According to r2SCAN, Ba<sub>3</sub>YIrO<sub>6</sub> [R-3c, rhombohedral] has a gravimetric heat capacity at constant volume (298 K) of 0.295 J/(g K).
According to r2SCAN+U, strontium cobaltite (SrCoO<sub>3</sub>) [Pna2<sub>1</sub>, orthorhombic] has a gravimetric heat capacity at constant volume (298 K) of 0.491 J/(g K).
According to r2SCAN, sodium tetrachloropalladate(II) (Na<sub>2</sub>PdCl<sub>4</sub>) [P4/ncc, tetragonal] has a gravimetric heat capacity at constant volume (298 K) of 0.557 J/(g K).
At the r2SCAN+rVV10 level, Ag<sub>6</sub>TaVS<sub>8</sub> [P-4m2, tetragonal] shows a gravimetric heat capacity at constant volume (298 K) of 0.320 J/(g K).
At the r2SCAN+U level, NiAs<sub>2</sub>O<sub>6</sub> [P-31m, trigonal] shows a gravimetric heat capacity at constant volume (298 K) of 0.497 J/(g K).
At the r2SCAN level, cation-ordered rock-salt lithium orthoniobate shows a gravimetric heat capacity at constant volume (298 K) of 0.842 J/(g K).
According to r2SCAN+rVV10, MgCd2Se3 [Imm2] has a gravimetric heat capacity at constant volume (298 K) of 0.292 J/(g K).
At the r2SCAN level, CdRhF<sub>6</sub> [R-3, rhombohedral] shows a gravimetric heat capacity at constant volume (298 K) of 0.511 J/(g K).
At the r2SCAN+rVV10 level, Mg2Al2Se3S2 [P-3m1] shows a gravimetric heat capacity at constant volume (298 K) of 0.496 J/(g K).
According to r2SCAN, Li6Gd(BO3)3 [P21/c] has a gravimetric heat capacity at constant volume (298 K) of 0.825 J/(g K).
According to r2SCAN+rVV10, W3MoTe2Se6 [P-6m2] has a gravimetric heat capacity at constant volume (298 K) of 0.203 J/(g K).
According to r2SCAN+U, bismuth nickelate (BiNiO<sub>3</sub>) [R3, rhombohedral] has a gravimetric heat capacity at constant volume (298 K) of 0.325 J/(g K).
At the r2SCAN+rVV10 level, zinc phosphorus trisulfide (Zn<sub>2</sub>P<sub>2</sub>S<sub>6</sub>) [C2/m, monoclinic] shows a gravimetric heat capacity at constant volume (298 K) of 0.555 J/(g K).
According to r2SCAN, TiIrZnAl [F-43m, cubic] has a gravimetric heat capacity at constant volume (298 K) of 0.273 J/(g K).
According to r2SCAN, TbCuB5O10 [Ibam] has a gravimetric heat capacity at constant volume (298 K) of 0.551 J/(g K).
At the r2SCAN+rVV10 level, BaSrTe2 [R-3m] shows a gravimetric heat capacity at constant volume (298 K) of 0.204 J/(g K).
At the r2SCAN+rVV10 level, BaYAgTe2Se [Cmcm] shows a gravimetric heat capacity at constant volume (298 K) of 0.219 J/(g K).
At the r2SCAN+U level, MgV4O10 [Amm2] shows a gravimetric heat capacity at constant volume (298 K) of 0.689 J/(g K).
At the r2SCAN+rVV10 level, BaPb<sub>5</sub>S<sub>6</sub> [C2/m, monoclinic] shows a gravimetric heat capacity at constant volume (298 K) of 0.212 J/(g K).
According to r2SCAN, Ba<sub>2</sub>CaC<sub>6</sub>O<sub>6</sub>N<sub>6</sub> [R-3, rhombohedral] has a gravimetric heat capacity at constant volume (298 K) of 0.510 J/(g K).
According to r2SCAN, stannite copper zinc tin sulfide has a gravimetric heat capacity at constant volume (298 K) of 0.414 J/(g K).
According to r2SCAN, Zr<sub>3</sub>Ni<sub>4</sub>Bi<sub>4</sub> [I-42m, tetragonal] has a gravimetric heat capacity at constant volume (298 K) of 0.194 J/(g K).
At the r2SCAN level, ordered Cu<sub>3</sub>Ta<sub>0.5</sub>Nb<sub>0.5</sub>Se<sub>4</sub> [F-43m, cubic] shows a gravimetric heat capacity at constant volume (298 K) of 0.293 J/(g K).
According to r2SCAN, gold(III) phosphate (AuPO<sub>4</sub>) [C2/c, monoclinic] has a gravimetric heat capacity at constant volume (298 K) of 0.333 J/(g K).
According to r2SCAN+U, Ba4Co6F19 [C2] has a gravimetric heat capacity at constant volume (298 K) of 0.509 J/(g K).
According to r2SCAN, MgMn<sub>2</sub>S<sub>4</sub> [P2/m, monoclinic] has a gravimetric heat capacity at constant volume (298 K) of 0.598 J/(g K).
According to r2SCAN+U, MnTi(BO<sub>3</sub>)<sub>2</sub> [R-3, rhombohedral] has a gravimetric heat capacity at constant volume (298 K) of 0.710 J/(g K).
According to r2SCAN+rVV10, C7H6N2S [P21/m] has a gravimetric heat capacity at constant volume (298 K) of 0.969 J/(g K).
According to r2SCAN+U, AgZnFeF6 [P-31c] has a gravimetric heat capacity at constant volume (298 K) of 0.566 J/(g K).
At the r2SCAN level, Sr<sub>3</sub>Ta<sub>6</sub>Si<sub>4</sub>O<sub>26</sub> [P-62m, hexagonal] shows a gravimetric heat capacity at constant volume (298 K) of 0.374 J/(g K).
According to r2SCAN, Ag<sub>3</sub>GeF<sub>7</sub> [Cm, monoclinic] has a gravimetric heat capacity at constant volume (298 K) of 0.446 J/(g K).
According to r2SCAN, MnIn2AlS6 [C2/c] has a gravimetric heat capacity at constant volume (298 K) of 0.445 J/(g K).